DFT results

the reaction AlCl3* → AlCl2* + Cl* on Al-terminated γ-TiAl(110); RPBE//rev-vdW-DF2; activation energy (Ea) relative to the adsorbed reactant state 0.25 eV; transition-state energy relative to the gas-phase reactant -0.97 eV
β-Si3N4(10-10) with 4.5 NH2 and 4.5 NH per nm², surface N atom (bonded to 2 H, and to O of the adsorbate; donating an H bond to N; 0.5 Å above the adsorbate-free surface's top heavy atom) beside reacted atomic O (turned into H2NO (with NH2 from the slab, on Si)), coverage 0.76 per nm²; HSE06 ΔSCF on r2SCAN+rVV10 geometries (remark: its lab check passed, but had no case like this; other products may be lower; less sure, as electrons probably drifted into a level that the hole pulls down); BE(N 1s) relative to E_vac of the surface prior to adsorption (single-line experimental calibration) 404.88 eV; EB(N 1s) − EB(substrate N 1s) 3.47 eV
reaction Ir(C2H4)2(acac)* → Ir(C2H4)(acac)* + C2H4* on Ir(211), acac: acetylacetonate; RPBE//rev-vdW-DF2 (remark: this method puts whole depositions too far uphill); energy of reaction with all species adsorbed separately -2.54 eV
interstitial O atom in the subsurface layers of the Al/Ir-terminated IrAl(110) slab, 2.0 O nm⁻², minimum-energy subsurface site no deeper than 2.15 Å; rev-vdW-DF2 (remark: this method missed its lab check on pure metals); ΔE_abs of O vs. gas-phase H2O − H2 (negative = exothermic) 2.99 eV; energy referenced to oxygen adsorbed on the surface 3.39 eV
H-precovered GaN(0001), reaction site excepted, reaction In(CH3)3(g) + NH2* → NH(In(CH3)2)* + CH4(g) (exchange with a surface group; the two bonds swap partners) at a surface Ga atom, fractional H surface coverage 0.75, Ga-H at a neighbouring site, slab supercell with 1.05 nm² surface area per side; r2SCAN+rVV10 (remark: not checked against measurements; the surface rearranged as it relaxed); energy of the separated products relative to the separated reactants -0.94 eV; energy change from separated reactants to products still adsorbed on the surface -1.25 eV; desorption energy E_des (gaseous product) 0.30 eV
Si0.5Ge0.5(100) surface with OH bound to the Si atom and H to the Ge atom of each dimer, on alternating sides of the row, surface Si atom (bonded to O and 3 Ge; 1.5 Å below the surface's top heavy atom); HSE06 ΔSCF on r2SCAN+rVV10 geometries (remark: one random arrangement of the alloy); Si 2p3/2 BE (vs. E_vac, one-point calibration to experiment) 104.65 eV; EB(Si 2p3/2) − EB(substrate Si 2p3/2) 0.91 eV
Cl⁻ production by DEA to gas-phase IrO2Cl with IrO2 as the neutral fragment; PBE0-D3(BJ)//ωB97X-D3(BJ) (remark: not checked against measurements); 0 K thermochemical limit for the reaction -0.03 eV
OH adsorbed on the Si/Ti-terminated Ti5Si3(0001) surface; rev-vdW-DF2 (remark: the program warned about an electronic state); d(O_ads–Ti_surf), shortest 2.12 Å; oxygen–hydrogen bond length in the adsorbate 0.97 Å
amorphous Si4O5N2, one Ar atom, at one cell's bottleneck, in a ring of 8 Si, 4 N and 4 O atoms, centred 1.83 Å from the nearest atom of the undisturbed glass, closest contact Ar to O 2.45 Å, at the transition state; r2SCAN+rVV10 (remark: a learned potential made the glass); Bader charge on Ar -0.01 e; maximum atomic displacement of the glass 0.73 Å; deformation energy of the glass 1.53 eV
monoclinic Ga2O3, hydrogen–magnesium defect pair (H_i–Mg_Ga), most stable configuration of each charge state; HSEsol (remark: the supercell may bias an open shell's anisotropy; not checked against measurements); lowest principal elastic dipole moment at charge +1 and EF = Ev (positive sign: defect expands the lattice) 1.4 eV; second-largest principal value of the elastic dipole tensor Pij at q = +1 with the Fermi level at the valence band edge (positive sign for expansion) 6.8 eV; highest principal component of the elastic dipole tensor, P_max (charge state +1, Fermi level at the valence band maximum, positive for expansion of the host) 9.9 eV
alpha-Al2O3, interstitial iron atom (Fe_i), charge 0, spin 1, about S6 symmetry, nucleus: Al with 6 O at 1.85 to 1.98 Å, 2.79 Å from the atom with the most spin, mean of 6 alike; DD-PBE0 on HSE06 geometries (remark: the isotropic part lacks core polarization); a_iso(²⁷Al) -1.09 MHz; axial hyperfine coupling constant b of ²⁷Al with A∥ = a + 2b 0.87 MHz
gas-phase dissociative electron attachment e⁻ + Re(NMe2) → Re + NMe2⁻; B2GP-PLYP-D3(BJ)//ωB97X-D3(BJ) (remark: not checked against measurements); 0 K thermochemical limit for the reaction 1.87 eV
MoO2(acac)2 adsorbed on Mo(321), acac: acetylacetonate; r2SCAN+rVV10//rev-vdW-DF2 (remark: the same calculation in rev-vdW-DF2 missed its lab check; some starts fell apart, so it may be short-lived); E_ads (negative if bound) -7.63 eV; formation energy ΔEf with respect to solid molybdenum and gaseous CH4, H2O and H2 4.14 eV
one chlorine atom introduced into the amorphous Ti42Si8N50 structure, in one cell, at the highest saddle of the easiest endless path, with nearby atoms Si 2.16, Ti 2.23, Si 2.37, Ti 2.43, Ti 2.54 Å away, without zero-point energy; r2SCAN meta-GGA (remark: not checked against measurements; for H in metallic glasses such barriers are mostly above the measured ones; a learned potential made the glass); permeability activation energy EΦ per atom referenced to Cl2(g) 2.01 eV
Si DB with N_2O backbonding near the Si4O5N2/Si(001) interface, 4.1 Å into the amorphous Si4O5N2 from interface 1, total charge 0, reaction: Si-H + HF → Si-F + H2; RPBE + transition-state theory with a kT/h prefactor (remark: one path at one site in one model; an end point may not be fully relaxed; more than one step, with one saddle converged; the products have a lower arrangement; not checked against measurements); log10(k_rev/s⁻¹) with zero-point energy correction at 125 °C -9.0; log10(k_rev/s⁻¹) with zero-point energy correction at 400 °C 0.2
gaseous CuO2, name: copper dioxide; CCSD(T)//ωB97X-D3(BJ) (remark: not checked against measurements; a ground state's spin is unsure); vertical ionization energy 10.67 eV; adiabatic IE with rearrangement upon ionization 10.35 eV; vertical first electron affinity 3.54 eV; EA (adiabatic) 3.54 eV
electron-attachment-induced fragmentation of vapor-phase GeI3 into GeI2⁻ and neutral I; PBE0-D3(BJ)//ωB97X-D3(BJ) (remark: not checked against measurements); 0 K thermochemical limit for the reaction -0.69 eV
SiO2 on (001) silicon (model 2), Si atom (bonded to 1 O at 1.65 Å and 3 Si at 2.32 to 2.39 Å; 1.7 Å from the defect's centre; 1.2 Å into the Si from the interface) at an O vacancy with added H (charge 0; spin moment 1 μB; 1.1 Å into the Si from the interface) in a stack; PBEsol ΔSCF on HSE06 geometries (remark: atoms' shifts narrowly missed their lab check; one small model of the interface; the passivant doesn't stay bonded at the defect; the frozen core made Si's shifts 12% too large in test molecules); initial-state part of the defect-induced Si 2p BE shift (same atom, with vs. without the defect) -0.44 eV; final-state term of ΔEB(Si 2p) relative to the same atom in the defect-free model -0.30 eV
gas-phase dissociative electron attachment e⁻ + ZnMe(NMe2) → Zn(NMe2) + CH3⁻; CCSD(T)//ωB97X-D3(BJ) (remark: not checked against measurements); 0 K thermochemical limit for the reaction 3.28 eV
the reactant complex of the gas-phase silylation InCl3 + SiHCl3 → In(SiCl3)Cl2 + HCl, singlet; ωB97X-D3(BJ); S_rel (298 K, 1 bar, separated reactants as zero) -145.8 J/(mol K); length of the extra indium-chlorine bond connecting the two reaction partners 2.71 Å; MBO of the extra In–Cl bond between the two reactants 0.28; sum of Hirshfeld charges on the atoms of the first reactant -0.19 e
gaseous Rh(OMe), name: methoxorhodium; ωB97M-V//ωB97X-D3(BJ) (remark: not checked against measurements; a ground state's spin is unsure; spin-contaminated; not a one-electron transition, so may not be a spectrum's first strong band); vertical detachment energy of the anion 1.02 eV
orthorhombic MgNi2P (space group Pnma), DFT structure at the r2SCAN level, a axis longest and c shortest; HSE06 hybrid DFT; ballistic conductance per unit area across the (001) plane 0.308 ×10¹⁵ S/m²; ballistic conductance per unit area across the (100) plane 0.201 ×10¹⁵ S/m²; ballistic conductance per unit area across the (010) plane 0.312 ×10¹⁵ S/m²; ballistic conductance per unit area across the (110) plane 0.263 ×10¹⁵ S/m²; ballistic conductance per unit area across the (101) plane 0.291 ×10¹⁵ S/m²; ballistic conductance per unit area across the (011) plane 0.331 ×10¹⁵ S/m²
rutile TiO2 supercell (8 formula units) with 2 In substituting for Ti and 2 F for O, lowest arrangement found, stress-free, space group Amm2, the ideal rutile cell's axes a ≤ b; r2SCAN+rVV10 (remark: this method missed its lab check; undoped rutile TiO2 comes out much too soft); soft-mode frequency ωs in the a direction 124 cm⁻¹; soft-mode frequency along the b axis 124 cm⁻¹; frequency of the soft mode polarized along c 117 cm⁻¹; ratio of the soft-mode dielectric strength to the ionic permittivity along a 0.12; relative weight of the soft mode in the phonon part of the permittivity (E ∥ b) 0.12; Δε_soft/ε_ion along c 0.12
gas-phase dissociative ionization e⁻ + HfCp(NH2)3 → HfCp(NH2)2 + NH2⁺ + 2 e⁻; B2GP-PLYP-D3(BJ)//ωB97X-D3(BJ) (remark: not checked against measurements); 0 K thermochemical limit for the reaction 15.47 eV
underdense amorphous InGaZnO4 of density 5.53 g/cm³, O atom (bonded to 2 In and 1 Zn; 3.68 Å from the defect) at an O vacancy (charge 0; the missing O was bonded to 2 In and 1 Zn; nearest metals In at 1.6 Å, In at 1.9 Å, Zn at 3.4 Å, Zn at 3.4 Å and Zn at 3.5 Å); r2SCAN meta-GGA (remark: such values missed their lab check; a learned potential made the glass); ¹⁷O QCC (C_Q) 5.45 MHz; asymmetry parameter η of the electric field gradient tensor 0.49
amorphous In-Ga-O with In:Ga = 2:1, Ga atom (bonded to 5 O; to 4 O without the defect; 3.54 Å from the defect) at an O vacancy holding one H (charge -1; as H on metal; the missing O was bonded to 3 In and 1 Ga; nearest metals In at 1.7 Å, Ga at 2.2 Å, In at 2.2 Å, Ga at 2.5 Å and Ga at 3.5 Å); r2SCAN meta-GGA (remark: not checked against measurements; a learned potential made the glass; metals trap two of the electrons, and in HSE06 such forms are almost never as stable as charge +1; without the cell's charged background, about 0.2 eV higher per unit of positive charge; with the core hole its sign may differ); Ga 1s binding energy shift in the initial-state approximation, relative to the Ga mean in the pristine film 0.34 eV; Ga 1s BE shift (initial state only, same atom, defective minus pristine) 0.08 eV
cubic PdAl2 (space group Fm-3m); RPBE + Boltzmann transport (remark: the same calculation in r2SCAN missed its lab check); phonon-limited electrical resistivity at 295 K 6.75 micro-ohm cm; phonon-limited electrical resistivity at 373 K 8.75 micro-ohm cm; phonon-limited electrical resistivity at 673 K 16.2 micro-ohm cm
cubic NiAl (space group Pm-3m), cobalt-for-nickel substitution (Co_Ni); DFT (PBEsol) (remark: it's magnetic in only some functionals); local magnetic moment of the Co defect atom, positive when parallel to the cell's total moment 0.00 Bohr magnetons
bare (100)-oriented silicon surface with asymmetric dimers in a primitive (2×2) pattern, N atom (bonded to 2 C and Ta, and to Si of the surface; N-C 1.48 Å, N-Ta 2.47 Å, N-surface Si 1.89 Å) of intact adsorbed Ta(NMe2)5, adsorption density 0.85 nm⁻²; r2SCAN on r2SCAN+rVV10 geometries (remark: partly dissociated, with a bond stretched by over 18%; at best metastable, as a reacted form is lower); ground-state QTAIM charge of N -1.46 e; Bader atomic charge q(N) in the core-hole final state, hole charge counted -1.32 e; ΔN_Bader of the adsorbate (core-hole state minus ground state, overestimates charge transfer) 0.22
thermal ALD of RhSi on Si-terminated MnP-type RhSi(011) (axes b < a < c) from RhCp(CO)2, then SiH4, then H2, doses: 10 Pa for 2 s then 100 Pa for 10 s then 100 Pa for 10 s, with 5 s purges; a mean-field microkinetic model on optB88-vdW//rev-vdW-DF2 (worse than guessing on published processes) (remark: this model missed its lab check; the model has no sink for the precursor's carbon, so any that stays limits growth; no growth of RhSi, with solid SiC favoured; that may be false, as this functional puts deposition too far uphill); net GPC (Rh, 200 °C) 0.00 atoms/nm²; net GPC (Si, 200 °C) 0.00 atoms/nm²
(101)-oriented α-cristobalite SiO2 with a single-silanol surface concentration of 4.9 × 10¹⁴ cm⁻², C atom (in C12H29HfO4; bonded to H, O and 2 C; C-O 1.43 Å, C-C 1.52 Å; one of 3 alike) of reacted Hf(OiPr)4 (turned into C12H29HfO4 (with H from the slab, on O)), adsorption density 0.61 nm⁻²; PBEsol ΔSCF on r2SCAN+rVV10 geometries (remark: its lab check passed, but had no case like this; other products may be lower); BE(C 1s) relative to E_vac of the surface prior to adsorption (single-line experimental calibration) 291.41 eV
gas-phase dissociative ionization e⁻ + SiH3(CH2tBu) → SiH3 + CH2tBu⁺ (rearranged) + 2 e⁻; ωB97M-V//ωB97X-D3(BJ) (remark: not checked against measurements); 0 K thermochemical limit for the reaction 10.04 eV